Formula & Symmetry & Functional & Remark & Calculated band-gap energy [eV] \\
\hline
LaY(PO4)2 & No. 164 & DFT-HSE06 & - & 6.09 \\
MnGaO3 & No. 63 & DFT-HSE06 & - & 3.02 \\
UHf2Se6 & No. 12 & DFT-HSE06 & - & 1.24 \\
TbUSe4 & C2/m & DFT-HSE06 & 4f levels left out & 1.68 \\